Calculated properties

tetragonal Cu₃LaOP in P4/nmm, #129 by r²SCAN+rVV10 → net magnetic moment 0.00 μB/atom